compound & case & functional & remark & O 1s binding energy shift in the initial-state approximation, relative to the O mean in the pristine film [eV] & change in the atom's initial-state O 1s binding energy on introducing the defect [eV] \\
\hline
non-crystalline InGaZnO$_{4}$ & O atom (bonded to 3 In and 1 Zn; 3.74 Å from the defect) at interstitial H (charge -1; as H on metal; nearest metals In at 1.8 Å, Zn at 2.0 Å, Ga at 2.9 Å, Ga at 3.0 Å and Ga at 3.2 Å) & r2SCAN & not checked against measurements; a learned potential made the glass; usually not the lowest form at this charge; includes a lasting rearrangement of the glass; without the cell's charged background, about 0.2 eV higher per unit of positive charge; with the core hole its sign may differ & 0.01 & 0.14 \\